WMoO6 (Pmn21); r²SCAN+rVV10; total magnetic moment per atom 0.0 μ_B/atom
Co2CuGa4 (R-3m); r²SCAN; total magnetic moment per atom 0.0 μ_B/atom
−2%-strained GaInAsSb; HSE with spin-orbit coupling, exact exchange interpolated by composition; energy offset of the lowest satellite valley (X or L) 0.169 eV
Na5Sc3O6F2 (R-3m); r²SCAN; total magnetic moment per atom 0.0 μ_B/atom